First-principles data

According to DFT-r2SCAN, Cu2AgZn2 (C2/m) has a real part of the dielectric function at 633 nm of -17 and an imaginary part of the dielectric function at 633 nm of 3.4.

According to r2SCAN+rVV10, Cd2K2S4Sr (C2/m) has a mean atoms-in-molecules (AIM) charge on K of 0.83 e, a mean atoms-in-molecules (AIM) charge on Sr of 1.50 e, a mean atoms-in-molecules (AIM) charge on Cd of 0.80 e and a mean atoms-in-molecules (AIM) charge on S of -1.19 e.